First-principles data

At the DFT-r2SCAN level, an O atom (bonded to 1 Ga and 2 Zn; 3.81 Å from the defect) at an O vacancy (charge 0; the missing O was bonded to 1 In, 2 Ga and 1 Zn; nearest metals Zn at 1.5 Å, Ga at 1.7 Å, Ga at 2.3 Å, In at 2.4 Å and Ga at 3.7 Å) in low-density amorphous InGaZnO4 (5.53 g/cm³) (remark: not checked against measurements; a learned potential made the glass; with the core hole its sign may differ) shows an initial-state O 1s binding-energy shift (relative to its element's mean in the defect-free film) of -0.58 eV and an initial-state O 1s binding-energy shift (relative to the same atom without the defect) of 0.01 eV.